Computed values

When the metal with the most spin at an O vacancy holding one H (charge 0; with one electron trapped on metals) in amorphous InGaZnO4 is calculated with LAK on r²SCAN geometries (remark: not checked against measurements; a learned potential made the glass; the isotropic part lacks core polarization; such forms are almost never the stable ones; most sites may ionize in a larger cell; some sites aren't minima in HSE06; some sites ionize in HSE06), the isotropic ¹¹⁵In hyperfine coupling (mean over 11 sites where that is In) is 5372 MHz, the ¹¹⁵In isotropic hyperfine constant A_iso (lowest of the 11 sites at which that atom is In) is 2123 MHz, the ¹¹⁵In isotropic hyperfine parameter a_iso (upper end of the range over 11 sites where that metal is In) is 8037 MHz and the scatter (1σ) of the isotropic ¹¹⁵In hyperfine coupling (over 11 sites where that is In) is 1841 MHz.